crystal	case	theory	remark	log10 of the Ru(0001)/Ta₂O₅ uptake rate ratio at 150 °C
clean (0001) surface of ruthenium in comparison with amorphous Ta₂O₅ bearing 4.7 OH per square nanometer	initial uptake of tricarbonyl(trimethylenemethane)ruthenium after the inhibitor trimethoxy(propyl)silane (100 Pa; a layer with a one-molecule gap in each cell wherever it stays), at 10 Pa precursor	transition-state theory on optB88-vdW//r²SCAN+rVV10 (no better than guessing on published processes)	r2SCAN+rVV10 missed its lab check on sticking probabilities; first steps on ideal surfaces, not a film's selectivity; one patch of a glass that a learned potential made; the slab has a lower form; this approach missed its lab check on selectivity; uptake on Ru(0001) may be too high; uptake on Ta2O5 may be too high	8.1